DFT results

crystal  case  functional  remark  average polar shift of Ti in the a direction [angstrom]  mean Ti polar displacement ⟨u_b⟩ [angstrom]  c component of the average Ti polar displacement [angstrom]
In-doped anatase TiO2 with 1 In on the Ti sublattice and 1 Li at interstitial sites per 16 f.u.  minimum-energy arrangement among those tried, cell and ions relaxed to zero stress, Pmm2, a ≤ b along the undistorted anatase axes  LDA  not checked against measurements; functionals give different space groups; includes local shifts around the defects  0.000  0.000  0.002
CaTiO3 perovskite (1 In replacing Ti, 1 H interstitial, 8-f.u. cell)  minimum-energy configuration among those sampled, fully optimized, P1 symmetry, a ≤ b ≤ c in pseudocubic notation  LDA  not checked against measurements; includes local shifts around the defects  0.014  0.017  0.070